First-principles data

Formula & Space group & System & Theory & Remark & Result \\
\hline
Li$_{2}$InRhO$_{4}$ & P2/m & - & N12 & doubtful & average electronic part of the relative permittivity 5.204; mean long-wavelength refractive index 2.281 \\
hafnium triselenide (HfSe$_{3}$) & P2$_{1}$/m & -0.5% biaxial strain in the (001) plane & HISS & - & calculated minimum direct energy gap 1.574 eV \\
HfZrN$_{2}$O & I4mm & at 12 GPa & PBEsol & without LO-TO splitting & highest optical phonon frequency at Γ 866 1/cm \\
ferroelectric lithium niobate & - & -1% biaxial strain in the (0001) plane & PBEsol & - & ΔE vs. the undeformed cell 1.767 meV/atom; average in-plane normal stress (+ tensile, − compressive) -2.320 GPa \\
BaSrZnTeO$_{6}$ & Cm & - & r2SCAN & doubtful: the cell and its end members may not have kept one structure & mixing energy relative to Sr$_{2}$ZnTeO$_{6}$ and Ba$_{2}$ZnTeO$_{6}$ in the C2/m structure 12.20 meV/atom \\
GaAl$_{5}$N$_{6}$ & P3m1 & -1% uniaxial strain along [0001] & DD-RSH-CAM & - & calculated minimum direct energy gap 5.391 eV \\
Ba$_{2}$NaAuO$_{4}$ & P4/mmm & - & CAM-B3LYP & - & bulk modulus B 84 GPa \\
MgZn$_{3}$S$_{3}$Se & R3m & - & PBEsol & - & calculated energy band gap 1.98 eV \\
Y$_{3}$BiO$_{4}$Se$_{2}$ & Amm2 & - & r2SCAN & - & atomic volume 17.8 Å3/atom \\
HfWB$_{2}$ & Amm2 & - & RPA@r2SCAN & - & formation energy from the elements -0.66 eV atom⁻¹ \\
NiCu$_{2}$Al$_{3}$ & P-3m1 & - & r2SCAN & - & ρλ along the c-axis 12.95 10⁻¹⁶ Ω m² \\
RhRu & Pm-3m & on the lattice of RhAl & HSE12 & - & average DOS within approximately ±0.2 eV of the Fermi level 1.305 states/eV per atom; average band velocity magnitude at E$_{F}$ 4.665 10⁵ m/s \\